DD-PBE0 on HSE06 geometries predicts that a substitutional cobalt impurity at the tin site in cassiterite (SnO2) (charge +1, spin 1, about C2v symmetry, nucleus: Co with 6 O at 1.81 to 1.99 Å, part of the defect and with the most spin) (remark: transition-metal guests' couplings missed their lab check; the ground state is unsure; the orbital term is left out, and may be large) has a ⁵⁹Co isotropic hyperfine parameter a of -73.2 MHz and an axial part (A∥ − A_iso)/2 of the ⁵⁹Co hyperfine coupling of -64.3 MHz.
DD-PBE0 on HSE06 geometries predicts that a substitutional cobalt impurity at the silicon site in orthorhombic Si2N2O [Cmc2_1] (charge -2, spin 3/2, about C1 symmetry, nucleus: Co with 1 O at 1.87 Å and 3 N at 1.95 to 1.96 Å, part of the defect and with the most spin) (remark: transition-metal guests' couplings missed their lab check; the orbital term is left out, and may be large) has a ⁵⁹Co isotropic hyperfine parameter a of -136 MHz and an axial part (A∥ − A_iso)/2 of the ⁵⁹Co hyperfine coupling of 22.9 MHz.
r²SCAN on HSE06 geometries gives a substitutional cobalt impurity at the lanthanum site in hexagonal La2O3 (charge 0, spin 2, about Cs symmetry, nucleus: Co with 4 O at 1.83 to 1.95 Å, part of the defect and with the most spin) (remark: transition-metal guests' couplings missed their lab check; the orbital term is left out, and may be large; in a test radical the isotropic part was over 25% off the all-electron value) a ⁵⁹Co isotropic hyperfine parameter a of -89.9 MHz and an axial part (A∥ − A_iso)/2 of the ⁵⁹Co hyperfine coupling of 40.6 MHz.